Simulation summary

The Sc<sub>Zr</sub> defect in Ni<sub>2</sub>Zr in Fd-3m, #227 (25% Sc doping) was studied in GGA-PBEsol, where its cell parameter a equals 6.854 angstrom, its average distance from the dopant site to its 16 nearest neighbors equals 2.871 angstrom and its change in average atomic volume equals -0.709 %.
The Ga<sub>Si</sub> defect in hexagonal diamond silicon (2.78% Ga doping) was studied in GGA-PBEsol, where its cell parameter a equals 3.829 angstrom, its c equals 6.359 angstrom and its change in average atomic volume equals 0.384 %.
Within GGA-PBEsol, the S<sub>I</sub> defect in potassium iodide in Immm, #71 (-2.25% (110) epitaxial strain, dopant fraction 1/16) is found to have a cell parameter a of 4.849 angstrom, a cell parameter along the b axis of 5.003 angstrom, a c of 6.857 angstrom, an average distance from the dopant site to its 6 nearest neighbors of 3.336 angstrom and a change in average atomic volume of -0.450 %.
The F<sub>Cl</sub> defect (site 2 of 3) in Li<sub>6</sub>Cl<sub>5</sub>Br in P2/m, #10 (1/10 substitution) was studied in GGA-PBEsol, where its cell parameter a equals 6.240 angstrom, its cell parameter along the b axis equals 3.588 angstrom, its c equals 8.819 angstrom, its average distance from the dopant site to its 6 nearest neighbors equals 2.424 angstrom and its change in average atomic volume equals -2.162 %.
Within GGA-PBEsol, lithium indium oxide in I4<sub>1</sub>/amd, #141 (+1.2% biaxial strain in the (001) plane) is found to have a cell parameter a of 4.391 angstrom and a c of 9.106 angstrom. Measurements on unstrained LiInO2 (tetragonal, α-LiFeO2 type, I41/amd) find a = 4.316, c = 9.347 Å (X-ray diffraction).
O substituting for N (site 2 of 4) in Sc5AlN6 in P2/m (1 in 12) was studied in r²SCAN, where its cell parameter a equals 5.440 angstrom, its cell parameter along the b axis equals 3.134 angstrom, its c equals 7.679 angstrom, its average distance from the dopant site to its 6 nearest neighbors equals 2.262 angstrom and its change in average atomic volume equals -0.507 %.
The Zr<sub>Ti</sub> defect in NbTiO<sub>4</sub> in Pmma, #51 (1/4 substitution) was studied in r²SCAN, where its cell parameter a equals 3.918 angstrom, its cell parameter along the b axis equals 6.225 angstrom, its c equals 9.205 angstrom, its average distance from the dopant site to its 5 nearest neighbors equals 2.028 angstrom and its change in average atomic volume equals 3.041 %.
Within PBE+D3(BJ), WTaS2Se2 in P-6m2 is found to have a cell parameter a of 3.284 angstrom and a c of 12.41 angstrom.
Within GGA-PBE, Sb substituting for S (next to 4 Cd) in MgCd2S3 in I-4m2 (1 in 15) is found to have a cell parameter a of 4.161 angstrom, a c of 17.76 angstrom, an average distance from the dopant site to its 4 nearest neighbors of 2.777 angstrom and a change in average atomic volume of 2.382 %.
GeSi9 in Cm was studied in GGA-PBEsol, where its cell parameter a equals 12.81 angstrom, its cell parameter along the b axis equals 3.868 angstrom and its c equals 9.457 angstrom.
Al4GeO8 in C2/m was studied in r²SCAN, where its cell parameter a equals 11.72 angstrom, its cell parameter along the b axis equals 2.913 angstrom and its c equals 9.144 angstrom.
Within GGA-PBE, NiPdV in Imm2, #44 is found to have a cell parameter a of 2.690 angstrom, a cell parameter along the b axis of 3.597 angstrom, a c of 8.083 angstrom, a density of 9.175 g/cm3, a mean nearest-neighbour distance of 2.577 angstrom and a minimum nearest-neighbour distance of 2.554 angstrom.
The C<sub>N</sub> defect (next to 3 In and 1 Sc) in Sc<sub>2</sub>GaInN<sub>4</sub> in P3m1, #156 (1/16 substitution) was studied in r²SCAN, where its cell parameter a equals 3.457 angstrom, its c equals 10.84 angstrom, its average distance from the dopant site to its 4 nearest neighbors equals 2.177 angstrom and its change in average atomic volume equals 0.744 %.
Pb<sub>3</sub>Ba in R-3m, #166 was studied in GGA-PBEsol, where its cell parameter a equals 7.277 angstrom, its c equals 25.48 angstrom, its density equals 9.708 g/cm3, its mean nearest-neighbour distance equals 3.362 angstrom and its minimum nearest-neighbour distance equals 3.201 angstrom. When Pb3Ba (R-3m) is measured, a = 7.287, c = 25.77 Å (hR9) and the density is 9.62 g/cm³ (Mg3In type, single crystal, X-ray density, single-crystal X-ray diffraction).
CoRh2O4 in I41/amd was studied in GGA-PBEsol, where its cell parameter a equals 5.959 angstrom and its c equals 8.427 angstrom.
Within GGA-PBEsol, NiSi<sub>3</sub>P<sub>4</sub> in Fmm2, #42 (+0.75% biaxial strain in the (110) plane) is found to have a cell parameter a of 7.266 angstrom, a cell parameter along the b axis of 7.356 angstrom and a c of 10.43 angstrom.